Calculated properties

Within r²SCAN+rVV10, orthorhombic GeTiCSn [Pmm2, No. 25] is found to have a mean density of states in a window of roughly ±0.2 eV centred on EF of 0.554 states/eV per atom and a mean carrier speed at the Fermi energy of 4.006 10⁵ m/s.
Within WC, trigonal MnFe2Pt [P3m1, No. 156] is found to have a mean density of states in a window of roughly ±0.2 eV centred on EF of 1.258 states/eV per atom, a mean carrier speed at the Fermi energy of 2.648 10⁵ m/s, a spin polarization around the Fermi energy of -16.69 % and a largest atomic spin magnetic moment of 2.643 μ_B.
trigonal TiMoN2 [P-3m1, No. 164] (+1.5% (0001) biaxial strain) was studied in DFT (LDA) (remark: doubtful), where its mean density of states in a window of roughly ±0.2 eV centred on EF equals 0.300 states/eV per atom.
cubic MgAuZn2 [Fm-3m, No. 225] was studied in PW91, where its mean density of states in a window of roughly ±0.2 eV centred on EF equals 0.191 states/eV per atom and its mean carrier speed at the Fermi energy equals 13.99 10⁵ m/s.
Within DFT (LDA), trigonal LiMo3Se6 [P-3m1, No. 164] is found to have a mean density of states in a window of roughly ±0.2 eV centred on EF of 0.535 states/eV per atom.
Within DFT-PBEsol, cubic TaGe [F-43m, No. 216] is found to have a mean density of states in a window of roughly ±0.2 eV centred on EF of 0.832 states/eV per atom and a mean carrier speed at the Fermi energy of 3.794 10⁵ m/s.
Within DFT-PBE, monoclinic IrCo2PtSi4 [Pm, No. 6] is found to have a mean density of states in a window of roughly ±0.2 eV centred on EF of 0.284 states/eV per atom.
Within DFT-PBEsol, shandite-type Ni3Sn2S2 [R-3m, No. 166] (+2% (11-20) biaxial strain) is found to have a mean density of states in a window of roughly ±0.2 eV centred on EF of 0.536 states/eV per atom, a strain energy per atom of 5.626 meV/atom and a mean in-plane normal stress in the tension-positive convention of 2.780 GPa.
Within DFT (LDA), rhombohedral PbNbCSn [R3m, No. 160] is found to have a mean density of states in a window of roughly ±0.2 eV centred on EF of 0.535 states/eV per atom and a mean carrier speed at the Fermi energy of 6.320 10⁵ m/s.
hexagonal zirconium tribromide (ZrBr3) [P6_3/mcm, No. 193] (+0.8% (11-20) biaxial strain) was studied in r²SCAN+D3(BJ) (remark: doubtful), where its mean density of states in a window of roughly ±0.2 eV centred on EF equals 0.311 states/eV per atom.
Within DFT (LDA), cubic ordered Mo0.25W0.75 [Fm-3m, No. 225] is found to have a mean density of states in a window of roughly ±0.2 eV centred on EF of 0.514 states/eV per atom and a mean carrier speed at the Fermi energy of 5.245 10⁵ m/s.
purple plague (AuAl2) [Fm-3m] was studied in DFT-PBE, where its mean density of states in a window of roughly ±0.2 eV centred on EF equals 0.307 states/eV per atom and its mean carrier speed at the Fermi energy equals 10.93 10⁵ m/s.
TaNbCN [Pm] was studied in DFT-r2SCAN, where its mean density of states in a window of roughly ±0.2 eV centred on EF equals 0.518 states/eV per atom.
orthorhombic RuWO5 [Amm2, No. 38] (+1.12% shear deformation between [010] and [001]) was studied in DFT-PBEsol, where its mean density of states in a window of roughly ±0.2 eV centred on EF equals 0.245 states/eV per atom, its strain energy per atom equals 0.155 meV/atom and its shear stress τ equals 0.339 GPa.
Within DFT-r2SCAN, LaPd2Ge2 [I4/mmm] (-1.5% uniaxial strain along [001]) is found to have a mean density of states in a window of roughly ±0.2 eV centred on EF of 0.491 states/eV per atom, a strain energy per atom of 1.484 meV/atom and a uniaxial stress (+ tensile, − compressive) of -1.496 GPa.
cubic VRu [Pm-3m, No. 221] (at the lattice parameters of VFe) was studied in DFT (LDA), where its mean density of states in a window of roughly ±0.2 eV centred on EF equals 1.184 states/eV per atom and its mean carrier speed at the Fermi energy equals 4.037 10⁵ m/s.
Within DFT-r2SCAN, orthorhombic ordered Ta0.5Nb0.5N [Pmm2, No. 25] (+1.5% shear deformation between [100] and [001]) is found to have a mean density of states in a window of roughly ±0.2 eV centred on EF of 0.044 states/eV per atom.
CaAl2 [Fd-3m] (on the lattice of CaPd2) was studied in DFT-r2SCAN, where its mean density of states in a window of roughly ±0.2 eV centred on EF equals 0.410 states/eV per atom.
TaRu2N3 [P-6m2] was studied in DFT (LDA), where its mean density of states in a window of roughly ±0.2 eV centred on EF equals 0.961 states/eV per atom.
Within WC, orthorhombic NbTi3Si4 [Pmmm, No. 47] is found to have a mean density of states in a window of roughly ±0.2 eV centred on EF of 0.582 states/eV per atom.
orthorhombic WCoCuAl [Pmm2, No. 25] was studied in optB86b-vdW, where its mean density of states in a window of roughly ±0.2 eV centred on EF equals 0.591 states/eV per atom and its mean carrier speed at the Fermi energy equals 3.528 10⁵ m/s.
hcp yttrium [P6_3/mmc, No. 194] (+1.5% [11-20] uniaxial strain) was studied in DFT (LDA), where its mean density of states in a window of roughly ±0.2 eV centred on EF equals 1.887 states/eV per atom, its mean carrier speed at the Fermi energy equals 2.653 10⁵ m/s, its strain energy per atom equals 1.329 meV/atom and its uniaxial stress (+ tensile, − compressive) equals 0.958 GPa.
Within DFT-PBE, tetragonal niobium dioxide (NbO2) [P4_2/mnm, No. 136] (at the lattice parameters of TiO2) is found to have a mean density of states in a window of roughly ±0.2 eV centred on EF of 0.603 states/eV per atom.
VN [P63/mmc] (-1% biaxial strain in the (0001) plane) was studied in rSCAN, where its mean density of states in a window of roughly ±0.2 eV centred on EF equals 0.431 states/eV per atom and its mean carrier speed at the Fermi energy equals 2.806 10⁵ m/s.